DFT results

When the gas-phase dissociation SiH2(SiMe3)⁺ → SiH2⁺ + SiMe3 is calculated with ωB97M-V//ωB97X-D3(BJ) (remark: not checked against measurements), the 0 K dissociation energy is 4.57 eV.
When the gas-phase dissociation MoCl4(OEt)⁺ → MoCl4⁺ + OEt is calculated with ωB97M-V//ωB97X-D3(BJ) (remark: not checked against measurements; far from the other functionals; a structure keeps a stray imaginary mode; the ion is at best metastable), the 0 K dissociation energy is 2.35 eV.